{"formula": "wurtzite Al0.75Sc0.25N with Ca on 8.33% of the cation sites and Zr on 8.33% of the cation sites", "case": "stress-free, one quasi-random Al28Sc12Zr4Ca4N48 cell, lowest unconstrained path found for polarization reversal in 48 formula units", "xc": "r2SCAN+rVV10", "V‡ per cation site [Å³]": 24.29, "saddle-point c/a ratio": 1.469, "computed bandgap energy (at the transition state) [eV]": 2.45}
{"formula": "bare anatase TiO2(101)", "case": "etch step *Ti + *OH + HBr(g) → *Ti-Br + H2O(g) (HBr turning OH into H2O; once the site has reacted with 1 HBr), 1.16 nm² cell", "xc": "HSE06-D3(BJ)//r2SCAN+rVV10", "remark": "not checked against measurements; includes a rearrangement after desorption", "energy required to desorb the volatile reaction product [eV]": 0.71}
{"formula": "amorphous ternary oxide containing indium and zinc in a mole ratio of 1 to 2", "case": "hydroxyl's O at interstitial H (charge -1; with two electrons trapped on metals)", "xc": "HSE06 ΔSCF on r2SCAN geometries", "remark": "a learned potential made the glass; most sites may ionize in a larger cell; most sites include a lasting rearrangement of the glass; most sites are probably less stable than at charge +1", "1σ of the O 1s CLS (N = 29 sites) [eV]": 0.45}
{"formula": "hexagonal 4H-SiC(11-20), initially bare, with H adsorbed at 14.9 per nm²", "case": "removal of one surface atom as SiH4(g), periodic surface cell, 1.07 nm² in area", "xc": "HSE06//r2SCAN+rVV10", "remark": "not checked against measurements; an upper bound", "E_removal (easiest site found, any ligands from the surface) [eV]": 7.60}